Simulation summary

- orthorhombic Ca3Sb4 (#63): r²SCAN+rVV10 states at the Fermi level 0.39 per eV per atom